compound & symmetry & system & method & shortest P-W interatomic distance [Å] & distance from P to the nearest ideal W lattice site [Å] \\
\hline
W & Pm-3n & P interstitial (P$_{i}$), most stable position, P coordination: 5 W & DFT (r2SCAN) & 2.23 & 1.79 \\